First-principles data

Nb4Ta3Mo2 [P-3m1], at 8 GPa by PBEsol (remark: doubtful) => density of states within about 0.2 eV of the Fermi level 0.934 states/eV per atom
Mn3FePt4 [P4/mmm] by rVV10 (remark: not the ground state) => density of states within about 0.2 eV of the Fermi level 0.649 states/eV per atom, spin polarisation near the Fermi level -29.96 %, shear modulus (Hill average) 72.13 GPa, Young's modulus (Hill average) 189.2 GPa, elastic constant C11 264.6 GPa, elastic constant C12 78.15 GPa
Mn2PdAuSb2 [P-4m2, tetragonal] by mBEEF => density of states within about 0.2 eV of the Fermi level 0.198 states/eV per atom, spin polarisation near the Fermi level 60.43 %, largest spin moment on one atom 4.290 μB
LaHf [Pm-3m, cubic] by r²SCAN (remark: doubtful) => density of states within about 0.2 eV of the Fermi level 1.232 states/eV per atom, mean Fermi velocity 3.053 10⁵ m/s